Simulation summary

We ran DFT (PBE) on HoAu3 in Pmmn and found that its ρ is 15.72 g/cm^3, its E_hull (compound itself excluded from the hull) is -22 meV/atom and its DOS(EF) is 0.34 per eV per atom.

When KRuF5 in C2/m is calculated with r2SCAN meta-GGA, the ρ is 3.54 g/cm^3, the E_hull (compound itself excluded from the hull) is 26 meV/atom and the atomisation energy per atom is 4.01 eV/atom.

When CsVCl3 in P63/mmc is calculated with r²SCAN+U, the ρ is 3.44 g/cm^3.

We ran DFT (PBE) on Eu2NbMoN4 in Pmma and found that its ρ is 9.14 g/cm^3, its E_hull (compound itself excluded from the hull) is 40 meV/atom, its atomisation energy per atom is 5.76 eV/atom and its DOS(EF) is 0.73 per eV per atom.

We ran DFT (PBE) on Mn5Fe3As4 in P-42m and found that its ρ is 7.57 g/cm^3, its E_hull (compound itself excluded from the hull) is 26 meV/atom, its atomisation energy per atom is 4.00 eV/atom and its DOS(EF) is 0.53 per eV per atom.

We ran r2SCAN meta-GGA on Sr2Mg15Al2 in R-3m and found that its ρ is 2.10 g/cm^3, its atomisation energy per atom is 1.96 eV/atom and its DOS(EF) is 0.33 per eV per atom.

When Rb2LiScF6 in Fm-3m is calculated with r2SCAN meta-GGA, the ρ is 3.90 g/cm^3, the E_hull (compound itself excluded from the hull) is -7 meV/atom and the atomisation energy per atom is 4.84 eV/atom.

When SrCa3N in R3m is calculated with r2SCAN meta-GGA, the ρ is 2.30 g/cm^3, the E_hull (compound itself excluded from the hull) is 88 meV/atom, the atomisation energy per atom is 3.02 eV/atom and the DOS(EF) is 0.60 per eV per atom.

When potassium triborate in C2/c is calculated with r2SCAN meta-GGA, the ρ is 2.40 g/cm^3, the E_hull (compound itself excluded from the hull) is 28 meV/atom and the atomisation energy per atom is 6.30 eV/atom.

When Li2CrMoS4 in P2/c is calculated with r2SCAN meta-GGA, the ρ is 3.77 g/cm^3, the E_hull (compound itself excluded from the hull) is 50 meV/atom and the atomisation energy per atom is 4.18 eV/atom.

We ran r2SCAN meta-GGA on CuAuO2 in P21/c and found that its ρ is 9.98 g/cm^3, its E_hull (compound itself excluded from the hull) is 105 meV/atom, its atomisation energy per atom is 3.63 eV/atom and its DOS(EF) is 0.28 per eV per atom.

When GeTa3Se6 in P6322 (no spin) is calculated with r2SCAN meta-GGA, the ρ is 8.11 g/cm^3, the atomisation energy per atom is 5.08 eV/atom and the DOS(EF) is 0.31 per eV per atom.

We ran r²SCAN+rVV10 on CsIF in R-3m and found that its ρ is 3.94 g/cm^3 and its atomisation energy per atom is 2.97 eV/atom.

When K2ZrSe3 in C2/m is calculated with DFT (PBE), the ρ is 3.83 g/cm^3, the E_hull (compound itself excluded from the hull) is 13 meV/atom and the atomisation energy per atom is 3.99 eV/atom.

When cubic rubidium hexaiodopalladate(IV) is calculated with r2SCAN meta-GGA, the ρ is 4.75 g/cm^3, the E_hull (compound itself excluded from the hull) is 0 meV/atom and the atomisation energy per atom is 2.35 eV/atom.

When BiIrSe (pyrite type, P213) is measured, the density is 12.82 g/cm³ (298 K, ordered, X-ray density). We ran r2SCAN meta-GGA on BiIrSe in P21/c and found that its ρ is 12.21 g/cm^3, its E_hull (compound itself excluded from the hull) is 297 meV/atom, its atomisation energy per atom is 4.00 eV/atom and its DOS(EF) is 0.58 per eV per atom.